Calculated properties

At the rev-vdW-DF2 level, the band of the scissor of SiH2 bonded to Cl and Ge (one mode per cell) at the reacting site after the step SiH2Cl2(g) → SiH2Cl* + Cl* (at neighbouring atoms of two dimers in one row (bare Ge and bare Ge)) on otherwise hydrogen-saturated 2×1 silicon (001) surface (cell area 2.4 nm²) (remark: not checked against measurements; the product may have lower forms) shows a per-cell infrared absorption intensity for light polarized normal to the surface of 9.0 km/mol.

At the r²SCAN+rVV10 level, the band of the Si-O stretch of OH bonded to Si (mixed with the motion of the slab's own bonds; the higher in wavenumber of 2 such; one mode per cell) at the reacting site after the step O-H* + Mo(NtBu)2(NMe2)2 → O-Mo(NtBu)2(NMe2)* + HNMe2 on SiO₂(101) (α-cristobalite, 4.9 single silanols/nm²) (cell area 1.6 nm²) (remark: not checked against measurements; the product may have lower forms) shows a per-cell infrared absorption intensity for light polarized normal to the surface of 69 km/mol.

According to r²SCAN+rVV10, the band of the bend of NH bonded to two Si (one mode per cell) at the reacting site after the step N-MoF5* + NH3 → N-MoF4(NH2)* + HF (earlier: MoF6 binds at N-H and loses F as HF; one surface proton had also moved) on (0001) surface of β-Si₃N₄ bearing 6.0 NH₂ and 6.0 NH per square nanometer (cell area 1.5 nm²) (remark: not checked against measurements; the product may have lower forms) has a per-cell infrared absorption intensity for light polarized normal to the surface of 1.8 km/mol.

At the rev-vdW-DF2 level, the band of the O-H stretch of OH bonded to two Al (the higher in wavenumber of 2 such; 3 modes per cell) at the reacting site before the step O-H* + MoF6 → O-MoF5* + HF on hydroxylated α-Al₂O₃(0001) slab bearing 15.3 bridging OH per square nanometer of surface (cell area 1.4 nm²) (remark: not checked against measurements) shows a per-cell infrared absorption intensity for light polarized normal to the surface of 31 km/mol.

At the rev-vdW-DF2 level, the band of the bend of OH bonded to two Hf (mixed with the Hf-O stretch of OH bonded to two Hf; the 5th highest in wavenumber of 5 such; one mode per cell) at the reacting site after the step O-HfCl3* + H2O → O-HfCl2(OH)* + HCl (earlier: HfCl4 binds at O-H and loses Cl as HCl) on hydroxylated monoclinic HfO2(-111), with 2.3 terminal OH and 2.3 bridging OH per nm² (1.3 nm² cell) (remark: not checked against measurements; the product may have lower forms) shows a per-cell infrared absorption intensity for light polarized normal to the surface of 13 km/mol.